[GW (G0W0@HSE06)] orthorhombic Cs2AgAsTe4 (Fddd), start: HSE06: computed band gap E_g = 0.82 eV
[the study of a defect (r2SCAN, against HSE06's band edges, with one trapped carrier's self-interaction removed)] orthorhombic Cd3SiO4F2 (Pnma), bromine dopant on a fluorine site (Br_{F}): formation energy of the defect with the Fermi level at mid-gap, under growth conditions that favour it = 0.83 eV
[the study of doping limits (r2SCAN+rVV10, against HSE06's band edges)] monoclinic H4TeO5 (C2/c): E_F − E_V at the p-type doping limit = 2.06 eV
[DFT-PBEsol] monoclinic Ba3Sr4Ge13(001) surface (P21/m): γ_surf = 0.28 J/m2